Simulation summary

[AM05] LaIrSi₃ (I4mm, no. 107), -2.25% biaxial strain in the (110) plane, other dimensions held: theoretical VBM–CBM gap = 0.00 eV [experimental value: unstrained LaIrSi3 (I4mm): band gap 0 eV (a metal, no gap)]